Simulation summary

pyrite-type HAlO₂, +2.4% uniaxial strain along [001]; HSE06@PBE; calculated band gap 7.17 eV